Mg4STe3 in Pmm2, neutral Mg vacancy (next to 4 Te), 32-atom cell, from the pure elements | HSE06 (remark: doubtful: it includes the strain energy of another functional's geometry) | formation energy E_f: 4.53 eV
Al2BP3 in Cm, neutral Al vacancy (site 2 of 4), pure-element reservoirs, 72-atom supercell | LDA (remark: doubtful: it includes the strain energy of another functional's geometry) | formation energy E_f: 3.95 eV
NbSi4C5 in P3m1, neutral Li interstitial, 70-atom cell, from the pure elements | PBEsol | formation energy E_f: 0.49 eV
Ga3Al3P4As2 in Cm, neutral P-on-Al antisite (next to 1 As and 3 P), 36-atom cell, from the pure elements | r2SCAN | formation energy E_f: 3.34 eV
Fe3Ni12Pt in Pmmm, neutral Ni antisite on the Fe site (site 1 of 2), pure-element reservoirs, 32-atom supercell | PBEsol | formation energy E_f: 0.31 eV
Al4O10TiZr in Amm2, neutral O vacancy (next to 2 Al and 2 Zr), pure-element reservoirs, 48-atom supercell | LDA (remark: doubtful: it includes the strain energy of another functional's geometry) | formation energy E_f: 6.97 eV
Ag12MgSn3 in P4/mmm, neutral Mg antisite on the Ag site (site 2 of 5), pure-element reservoirs, 32-atom supercell | PET-OMat-S (machine-learned potential) | formation energy E_f: -0.41 eV
Co5Mn6Ni in Immm, neutral Mn vacancy (next to 7 Co and 1 Ni), pure-element reservoirs, 24-atom supercell | PET-OMat-S (machine-learned potential) | formation energy E_f: 2.42 eV
Ga3In3PSb5 in Cm, neutral H interstitial, pure-element reservoirs, 36-atom supercell | rev-vdW-DF2 (remark: doubtful: it includes the strain energy of another functional's geometry) | formation energy E_f: 1.12 eV
HgSSn in P-1, neutral S vacancy, pure-element reservoirs, 36-atom supercell | MS0 (remark: doubtful: it includes the strain energy of another functional's geometry) | formation energy E_f: 1.43 eV
Cl2N2O4PdRb2 in Cmce, neutral Cu interstitial, pure-element reservoirs, 44-atom supercell | PBEsol (remark: doubtful: the cell isn't fully relaxed) | formation energy E_f: 1.88 eV
Fe3MnN4 in I-42m, neutral Mn antisite on the Fe site (site 2 of 2), pure-element reservoirs, 32-atom supercell | r2SCAN (remark: doubtful) | formation energy E_f: -1.41 eV
As3Ga5In3P5 in Pmm2, neutral In vacancy (next to 2 As and 2 P), pure-element reservoirs, 32-atom supercell | r2SCAN | formation energy E_f: 2.72 eV
V4CrFe3 in P4/mmm, neutral Cr-on-V antisite (8-fold site), 32-atom cell, from the pure elements | r2SCAN+rVV10 (remark: doubtful: it includes the strain energy of another functional's geometry) | formation energy E_f: 0.63 eV
rutile-type zirconium(IV) oxide, neutral H interstitial, O-rich limit, 24-atom supercell | r2SCAN | formation energy E_f: 2.14 eV
AsMgNi2O6 in R3, neutral Cu interstitial, pure-element reservoirs, 40-atom supercell | LDA (remark: doubtful: it includes the strain energy of another functional's geometry) | formation energy E_f: 2.49 eV